crystal, symmetry, functional, remark, ΔH_mix relative to PbC2N2S2 (C2/c) and BaC2N2S2 (C2/c) [meV per atom]
BaPbC4N4S4, C2, HSE06 hybrid DFT, doubtful: it includes the strain energy of another functional's geometry, 4.858